Computed values

1. TaWCo4 (Cmmm, No. 65): GGA-PBEsol (remark: doubtful: the cells may differ in a second way, such as a distortion that only some of them made, so their differences needn't come from the stated change) min. optical phonon freq. at Γ (imag. as negative) -118.8 1/cm
2. ordered CdS0.25Se0.5Te0.25 (R3m, No. 160): r²SCAN+SOC computed band gap 0.16 eV
3. TiB3N4 (Pm): LDA electronic density of states near the Fermi level (within about 0.2 eV) 0.201 states/eV per atom
4. niobium monosulfide (NbS) (Cmcm, No. 63): GGA-PBEsol electronic density of states near the Fermi level (within about 0.4 eV) 0.612 states/eV per atom
5. Fe3PbSn2 (P6/mmm): r²SCAN (remark: not the ground state; doubtful) E_form 0.13 eV/atom
6. WAlSe4 (Cmmm): HSE06 E_form -0.31 eV/atom
7. In3Ga2Al2P7 (R3m, No. 160): r²SCAN hole effective mass (harmonic mean over directions) 0.274 m_e
8. Pb4SSe2Te (R3m), at 4 GPa: SevenNet-0 (machine-learned potential) min. optical phonon freq. at Γ (imag. as negative) 38.12 1/cm
9. gamma′-tetranickel nitride, -0.8% biaxial strain in the (001) plane: OFR2 total magnetic moment per atom 0.27 μB/atom
10. K2NaNbO4 (I-4, No. 82): GGA-PBEsol average electron effective mass 0.64 m_e
11. ordered Mg0.2Hg0.8Te (R3m, No. 160): PET-MAD-S 1.6 (machine-learned potential) (remark: without LO-TO splitting) highest optical phonon frequency at Γ 261 1/cm
12. TaNb2SiC4 (P3m1, No. 156): BEEF-vdW electronic density of states near the Fermi level (within about 0.2 eV) 0.508 states/eV per atom